First-principles data

Calculations on a nanosheet of SrO with PBEsol yield a VBM depth below vacuum of 3.32 eV.
With PBE, we obtain for Ni3Zn3Sn2 in Pmm2 (+1% strain applied along the [001] axis) a longest Ni–neighbour distance in the first coordination sphere of 3.279 Å and an average transverse strain of -0.359 %.